DFT results

H2Sb2TiO6 [P-3m1]; PBE+D3(BJ); direction-averaged hole mass m$_h$ (harmonic mean): 2.435 m0
potassium lithium gold oxide KLi$_2$AuO$_2$ [I4mm, no. 107]; mBJ (remark: doubtful); direction-averaged hole mass m$_h$ (harmonic mean): 2.391 m0
As$_2$Ga$_5$P$_2$Sb [Imm2, no. 44]; LDA; direction-averaged hole mass m$_h$ (harmonic mean): 0.101 m0
S$_3$SeSn$_2$, two-dimensional (2D) nanosheet; r2SCAN+rVV10; direction-averaged hole mass m$_h$ (harmonic mean): 0.476 m0
lanthanum lutetium aluminum oxide LaLuAl$_2$O$_6$ [R32, no. 155], +2.4% biaxial strain in the (0001) plane, other dimensions held; rSCAN; direction-averaged hole mass m$_h$ (harmonic mean): 0.955 m0
LiS$_6$SbTi$_2$ [R3, no. 146], -0.75% uniaxial strain along [0001]; PBE (remark: doubtful); direction-averaged hole mass m$_h$ (harmonic mean): 1.164 m0
BiBrO [Pnma, no. 62], +2.25% biaxial strain in the (001) plane, other dimensions held; r2SCAN+D4; direction-averaged hole mass m$_h$ (harmonic mean): 1.183 m0
orthorhombic CrVO4 [Cmcm]; PBE (remark: doubtful); direction-averaged hole mass m$_h$ (harmonic mean): 1.911 m0
GeSeSnTe [R3m, no. 160]; LDA (remark: doubtful); direction-averaged hole mass m$_h$ (harmonic mean): 0.210 m0
AlN [P63/mmc], -0.75% uniaxial strain along [11-20]; PBEsol; direction-averaged hole mass m$_h$ (harmonic mean): 0.682 m0; strain energy E$_s$: 0.853 meV per atom; uniaxial stress (tension positive): -4.218 GPa
CsTlAs2F12 [P-1], -2.4% biaxial strain in the (001) plane; PBE (remark: doubtful); direction-averaged hole mass m$_h$ (harmonic mean): 7.468 m0
platinum mercury oxide PtHgO$_2$ [P2$_1$/c, no. 14]; PBEsol; direction-averaged hole mass m$_h$ (harmonic mean): 0.817 m0